Calculated properties

YInP2 (yttrium indium phosphide) in R-3m, (11-20) facet, slab thickness = 8.0 Å by PBE => mean distance to the nearest neighbour 2.619 Å, distance between the film's outermost nuclei 6.474 Å, shortest distance between two atoms 2.565 Å